Computed values

When C₈H₁₅Cl₃HgN₂ (space group Cc, no. 9) is calculated with r2SCAN+rVV10, the effective electron mass at 4° to the c direction is 1.4 mₑ, the electron effective mass along the b axis is 3.6 mₑ and the effective mass of conduction electrons along a direction inclined 4° to the reciprocal lattice vector a* is 12 mₑ.
We ran r2SCAN+rVV10 on C₁₂H₁₁IN₂S (space group Cc, no. 9) and found that its me* at 14° from [101] is 3.8 mₑ, its me* at 4° from [101̄] is 5.9 mₑ and its electron effective mass along the b axis is 25 mₑ.